Q: What does DFT-PBE give for ordered AgIn₀.₅Ga₀.₅Te₂ in #40 (-2% biaxial strain in the (001) plane)?
A: The maximum first-shell Te–neighbour separation r_max is 3.000 Å and the perpendicular strain ε_⊥ along the (001) normal is 2.685 %.

Task: estimate the DFT-r2SCAN result for ordered InTe₀.₅S₀.₅ in #69 (-1% biaxial strain in the (001) plane).
Answer: maximum first-shell Te–neighbour separation r_max 2.806 Å and perpendicular strain ε_⊥ along the (001) normal 0.723 %

Task: estimate the DFT-PBE result for ordered In₀.₅Ga₀.₅Te in #23.
Answer: maximum first-shell Te–neighbour separation r_max 2.849 Å

Task: estimate the PBE+D3(BJ) result for VPtTe₄ in #10 (-1.5% biaxial strain in the (100) plane).
Answer: maximum first-shell Te–neighbour separation r_max 2.734 Å and perpendicular strain ε_⊥ along the (100) normal 1.898 %

Q: What does PBE+D3(BJ) give for NbWS3Te in Pmm2 (+2.4% uniaxial strain along [001])?
A: The maximum first-shell Te–neighbour separation r_max is 2.788 Å and the mean transverse strain ε_trans is -0.563 %.

Q: What does PBE+D3(BJ) give for TiPtTe₄ in #10 (at 2 GPa)?
A: The maximum first-shell Te–neighbour separation r_max is 2.755 Å and the relative volume variation is -3.546 %.

Task: estimate the DFT-PBEsol result for ordered PbSnS₁.₂Te₀.₈ in #8 (-1.2% biaxial strain in the (100) plane).
Answer: maximum first-shell Te–neighbour separation r_max 3.284 Å and perpendicular strain ε_⊥ along the (100) normal 0.355 %

Task: estimate the DFT-r2SCAN result for Ge₂Sb₂Te₅ in #8 (+2.4% biaxial strain in the (100) plane).
Answer: maximum first-shell Te–neighbour separation r_max 3.431 Å and perpendicular strain ε_⊥ along the (100) normal -2.337 %

Task: estimate the PBE+D3(BJ) result for In₂SbAsSeTe₅ in #6 (-1% biaxial strain in the (001) plane).
Answer: maximum first-shell Te–neighbour separation r_max 3.094 Å and perpendicular strain ε_⊥ along the (001) normal 1.280 %

Q: What does DFT-PBEsol give for ordered AgInSe₀.₅Te₁.₅ in #5 (+2.4% biaxial strain in the (001) plane)?
A: The maximum first-shell Te–neighbour separation r_max is 2.816 Å and the perpendicular strain ε_⊥ along the (001) normal is -2.965 %.

Task: estimate the PBE+D3(BJ) result for ordered MoS₀.₇₅Te₁.₂₅ in #6 (+1.5% biaxial strain in the (001) plane).
Answer: maximum first-shell Te–neighbour separation r_max 2.787 Å and perpendicular strain ε_⊥ along the (001) normal -1.634 %

Task: estimate the DFT-r2SCAN result for PtPdTe₄ in #14 (+2.4% uniaxial strain along [001]).
Answer: maximum first-shell Te–neighbour separation r_max 3.068 Å and mean transverse strain ε_trans -0.908 %

Q: What does DFT (LDA) give for ordered Cd₀.₇₅Hg₀.₂₅Se₀.₅Te₀.₅ in #25 (-2% biaxial strain in the (001) plane)?
A: The maximum first-shell Te–neighbour separation r_max is 2.766 Å and the perpendicular strain ε_⊥ along the (001) normal is 2.962 %.

Task: estimate the DFT-PBE result for ordered Cd₀.₅Hg₀.₅Se₀.₅Te₀.₅ in #25 (-3% biaxial strain in the (001) plane).
Answer: maximum first-shell Te–neighbour separation r_max 2.832 Å and perpendicular strain ε_⊥ along the (001) normal 4.011 %

Task: estimate the DFT-PBE result for Mg₂Cd₃HgTe₆ in #8 (+1% biaxial strain in the (100) plane).
Answer: maximum first-shell Te–neighbour separation r_max 2.893 Å and perpendicular strain ε_⊥ along the (100) normal -1.323 %

Task: estimate the PBE+D3(BJ) result for BiSbSe2Te in C2/m (-3% uniaxial strain along [001]).
Answer: maximum first-shell Te–neighbour separation r_max 3.186 Å and mean transverse strain ε_trans 1.069 %

Q: What does DFT-r2SCAN give for SnPbCd₂Zn₄Te₈ in #6 (+1.2% biaxial strain in the (010) plane)?
A: The maximum first-shell Te–neighbour separation r_max is 3.015 Å and the perpendicular strain ε_⊥ along the (010) normal is -0.890 %.

Task: estimate the rev-vdW-DF2 result for TiSiTe₂ in #25.
Answer: maximum first-shell Te–neighbour separation r_max 3.055 Å

Task: estimate the DFT-r2SCAN result for ordered Cd₀.₈Zn₀.₂Te in #44 (-1% biaxial strain in the (001) plane).
Answer: maximum first-shell Te–neighbour separation r_max 2.837 Å and perpendicular strain ε_⊥ along the (001) normal 1.283 %

Q: What does PBE+D3(BJ) give for BiTaTe4 in Pmn21 (+1.6% biaxial strain in the (001) plane)?
A: The maximum first-shell Te–neighbour separation r_max is 3.148 Å and the perpendicular strain ε_⊥ along the (001) normal is -1.476 %.

Task: estimate the DFT-PBE result for FeTeS in #14 (-1% uniaxial strain along [010]).
Answer: maximum first-shell Te–neighbour separation r_max 2.739 Å and mean transverse strain ε_trans 0.150 %

Q: What does DFT-PBE give for ordered Hg₀.₅Zn₀.₅S₀.₅Te₀.₅ in #25 (+1.6% biaxial strain in the (001) plane)?
A: The maximum first-shell Te–neighbour separation r_max is 2.829 Å and the perpendicular strain ε_⊥ along the (001) normal is -2.003 %.